GGA-PBEsol predicts that the (110) surface of WMo2Cr (space group P4/mmm) (6.5 Å film) has an electronic DOS in a window of about ±0.2 eV centered on the Fermi energy of 0.982 states/eV per atom.

GGA-PBEsol predicts that germanium on the antimony site in orthorhombic GaAl3N2Sb2 (space group Cmm2) (1/8 substitution) has an electronic DOS in a window of about ±0.4 eV centered on the Fermi energy of 0.257 states/eV per atom.

DFT-LDA gives a sheet of monoclinic GaCl (gallium chloride) (space group C2/m) (2 monolayers) a calculated smallest valence-to-conduction band gap at the same k-point of 0.589 eV.

r2SCAN+D3(BJ) gives erbium on the molybdenum site in molybdenite (MoS2) (space group P6_3/mmc) (1/8 substitution) (remark: doubtful: the cell isn't fully relaxed) a total spin moment ms of the cell of 5.812 μ_B and a maximum spin magnetic moment on a single atom of 3.058 μ_B.